First-principles data

Crystal, Space group, Case, Functional, Result
Ba₂GaNbO₆, "P3̄m1, #164", -, r2SCAN, mass density 6.53 g/cm3; E_hull (compound itself excluded from the hull) 16 meV per atom; cohesive energy (E_coh) 5.97 eV/atom
Sr2CdS3, P2/m, -, r2SCAN+rVV10, hydrogenic donor binding energy 55.1 meV; effective Bohr radius of a hydrogenic donor 13.0 angstrom; static dielectric constant for point-charge screening 10.1
K2Sn2O3, I213, -, "the study of doping limits (r2SCAN, against HSE06's band edges)", p-type pinning energy relative to the VBM -1.12 eV; E_CBM − E_pin for n-type doping 0.22 eV
CeTh7O16, Fm-3m, -, r2SCAN, average volume per atom 14.5 Å³ per atom
Hg3ZnSe4, I-42m, -, HSE06, average volume per atom 27.7 Å³ per atom
K₃NaNi₄Si₄O₁₄, "P312, #149", -, r2SCAN+U, computed band gap 4.30 eV
Fe₉Zn (001), "P4/mmm, #123", slab: large, RPBE, DFT-RPBE adsorption energy E_ads of H -0.21 eV; DFT-RPBE adsorption energy E_ads of N -1.07 eV; DFT-RPBE ΔΔE_ads(H − N) 0.85 eV
Bi₁₂TaO₂₀, "I23, #197", -, r2SCAN+rVV10, modulus of elasticity in shear 33 GPa; elastic modulus 83 GPa
AgAlSiS₄ (100), "I4̄, #82", slab: large, the study of adsorption in HSE06+D4 (starting from r2SCAN's structures), CO adsorption energy (HSE06+D4) -0.78 eV
PdHfTi₂S₆ (010), "Cm, #8", -, r2SCAN, surface energy per unit area 0.50 J/m^2
PbHf₂SnSe₂S₄, "Pmn2₁, #31", -, r2SCAN+rVV10, net magnetization 0.00 Bohr magnetons per atom
CsSbN2, Pbca, -, r2SCAN+rVV10, net magnetization 0.00 Bohr magnetons per atom